an O vacancy in amorphous InGaZnO4 of low density (5.53 g/cm³), 168-atom sample no. 4 / r2SCAN meta-GGA (remark: a learned potential made the glass; not checked against measurements; corrected for the glass's own relaxation) / long-range migration enthalpy E_m from the ground-state site, q = +2 1.30 eV
H_i defect in amorphous In-Ga-Zn oxide, cation ratio In:Ga:Zn = 1:4:1, 174-atom sample no. 5 / HSE06 hybrid DFT (remark: a learned potential made the glass; the activation energy is too high, to judge by measurements) / long-range migration enthalpy E_m from the ground-state site, q = +1 1.56 eV